Calculated properties

Crystal	System	Method	Remark	Result
SiGe (F-43m) with 6.25% of the Si atoms replaced by Be (1.5×10²¹ cm⁻³)	ordered alloy, neutral dopants in a periodic supercell, undoped r2SCAN lattice parameters, without SOC	TASK on r2SCAN geometries	not checked against measurements	Fermi level penetration into the valence band (rigid bands of the pure host, same hole density) 0.744 eV; density of states at the Fermi energy for a rigid-band model of the pristine host with equal hole density 7e+21 per eV per cm³
cadmium-doped InAlP2 (P-4m2) containing 3.4×10²⁰ cm⁻³ of substitutional Cd_In (3.12% of that sublattice)	ordered alloy, neutral dopants in a periodic supercell, undoped r2SCAN lattice parameters, without SOC	TASK on r2SCAN geometries	not checked against measurements	VBM position above EF 0.133 eV; E_CBM − EF 2.662 eV
bulk InSb (F-43m) in which 3.12% of the indium sites are occupied by mercury (impurity density 4.5×10²⁰ cm⁻³)	periodically arranged neutral impurities, cell dimensions from r2SCAN+rVV10 for the undoped crystal, no spin-orbit interaction	LAK on r2SCAN geometries	not checked against measurements	Fermi level penetration into the valence band (rigid bands of the pure host, same hole density) 0.198 eV; density of states at the Fermi energy for a rigid-band model of the pristine host with equal hole density 3.6e+21 per eV per cm³
InP (F-43m) with 6.25% of the In atoms replaced by Hg (1.2×10²¹ cm⁻³)	periodically arranged neutral impurities, cell dimensions from r2SCAN+rVV10 for the undoped crystal, no spin-orbit interaction	HSE06 on r2SCAN geometries	not checked against measurements	VBM position above EF 0.256 eV; E_CBM − EF 1.501 eV
bulk GaSb (F-43m) in which 3.12% of the gallium sites are occupied by magnesium (impurity density 5.5×10²⁰ cm⁻³)	periodically arranged neutral impurities, cell dimensions from r2SCAN+rVV10 for the undoped crystal, no spin-orbit interaction	LAK on r2SCAN geometries	not checked against measurements	Fermi level penetration into the valence band (rigid bands of the pure host, same hole density) 0.255 eV; density of states at the Fermi energy for a rigid-band model of the pristine host with equal hole density 3.4e+21 per eV per cm³
bulk InP (F-43m) in which 3.12% of the indium sites are occupied by calcium (impurity density 6.1×10²⁰ cm⁻³)	periodically arranged neutral impurities, cell dimensions from r2SCAN+rVV10 for the undoped crystal, no spin-orbit interaction	LAK on r2SCAN geometries	not checked against measurements	Fermi level penetration into the valence band (rigid bands of the pure host, same hole density) 0.166 eV; density of states at the Fermi energy for a rigid-band model of the pristine host with equal hole density 5.7e+21 per eV per cm³
bulk ZnSe (F-43m) in which 1.56% of the selenium sites are occupied by nitrogen (impurity density 3.4×10²⁰ cm⁻³)	periodic neutral impurities, r2SCAN lattice of the undoped host, spin-orbit coupling neglected	LAK on r2SCAN geometries	not checked against measurements	Fermi level penetration into the valence band (rigid bands of the pure host, same hole density) 0.089 eV; density of states at the Fermi energy for a rigid-band model of the pristine host with equal hole density 5.8e+21 per eV per cm³
beryllium-doped Si3Ge (P-4m2) containing 7.5×10²⁰ cm⁻³ of substitutional Be_Si (2.08% of that sublattice)	ordered alloy host, neutral dopants in a periodic supercell, site with 2 Si and 2 Ge neighbors, lattice fixed at undoped r2SCAN values, C2v site, without spin-orbit coupling	TASK on r2SCAN geometries	not checked against measurements; another form is close in energy, and other methods may prefer it	Fermi level position below the valence band maximum of the undoped host at the same hole concentration with a jellium background 0.477 eV
Be-doped Si (Fd-3m, 7.7×10²⁰ cm⁻³, 1.56 at.% substitutional Be)	periodic neutral impurities, r2SCAN lattice of the undoped host, spin-orbit coupling neglected	r²SCAN	not checked against measurements	Fermi level penetration into the valence band (rigid bands of the pure host, same hole density) 0.396 eV; density of states at the Fermi energy for a rigid-band model of the pristine host with equal hole density 6.3e+21 per eV per cm³
bulk SiGe (F-43m) in which 3.12% of the silicon sites are occupied by zinc (impurity density 7.3×10²⁰ cm⁻³)	ordered alloy, neutral dopants in a periodic supercell, undoped r2SCAN lattice parameters, without SOC	HSE06 on r2SCAN geometries	not checked against measurements	Fermi level penetration into the valence band (rigid bands of the pure host, same hole density) 0.446 eV; density of states at the Fermi energy for a rigid-band model of the pristine host with equal hole density 5.4e+21 per eV per cm³
bulk GaSb (F-43m) in which 3.12% of the gallium sites are occupied by zinc (impurity density 5.5×10²⁰ cm⁻³)	periodically arranged neutral impurities, cell dimensions from r2SCAN+rVV10 for the undoped crystal, no spin-orbit interaction	r²SCAN	not checked against measurements	Fermi level position below the valence band maximum of the undoped host at the same hole concentration with a jellium background 0.253 eV
Zn-doped Ge (Fd-3m, 3.4×10²⁰ cm⁻³, 0.781 at.% substitutional Zn)	periodic neutral impurities, r2SCAN lattice of the undoped host, spin-orbit coupling neglected, conduction band minimum taken at the L point	TASK on r2SCAN geometries	not checked against measurements	Fermi level position below the valence band maximum of the undoped host at the same hole concentration with a jellium background 0.360 eV
GaAlAs2 (P-4m2) with Cd on 6.25% of the Al sites (6.8×10²⁰ cm⁻³)	ordered alloy, periodic array of neutral dopants, at the undoped r2SCAN lattice, no spin-orbit coupling	TASK on r2SCAN geometries	not checked against measurements	Fermi level penetration into the valence band (rigid bands of the pure host, same hole density) 0.192 eV; density of states at the Fermi energy for a rigid-band model of the pristine host with equal hole density 5.7e+21 per eV per cm³
bulk CdTe (F-43m) in which 3.12% of the cadmium sites are occupied by lithium (impurity density 4.5×10²⁰ cm⁻³)	periodically arranged neutral impurities, cell dimensions from r2SCAN+rVV10 for the undoped crystal, no spin-orbit interaction	r²SCAN	not checked against measurements	Fermi level penetration into the valence band (rigid bands of the pure host, same hole density) 0.126 eV; density of states at the Fermi energy for a rigid-band model of the pristine host with equal hole density 5.4e+21 per eV per cm³
bulk CdTe (F-43m) in which 6.25% of the tellurium sites are occupied by arsenic (impurity density 9.0×10²⁰ cm⁻³)	periodically arranged neutral impurities, cell dimensions from r2SCAN+rVV10 for the undoped crystal, no spin-orbit interaction	TASK on r2SCAN geometries	not checked against measurements	VBM position above EF 0.171 eV; E_CBM − EF 2.045 eV